{"compound": "a-InGaZnO4 at a low density of 5.24 g/cm³", "system": "O atom (bonded to 1 In and 2 Ga; to 1 In, 2 Ga and 1 Zn without the defect; 3.97 Å from the defect) at an O vacancy holding one H (charge +1; as H on metal; the missing O was bonded to 2 In and 2 Zn; nearest metals In at 2.0 Å, Zn at 2.2 Å, In at 2.2 Å, Zn at 2.3 Å and Ga at 3.4 Å)", "method": "DFT (r2SCAN)", "remark": "such values missed their lab check; a learned potential made the glass; the sign means little, as η is near 1", "nuclear quadrupole coupling constant C_Q of ¹⁷O [MHz]": 4.52, "asymmetry parameter η of the electric field gradient tensor": 0.94}